crystal	system	functional	total spin magnetic moment of the cell [μB]	highest spin moment of any atom [μB]
thortveitite-type scandium pyrogermanate	Ti-on-Sc substitution, 1 out of 6	DFT-HSE06	1	0.731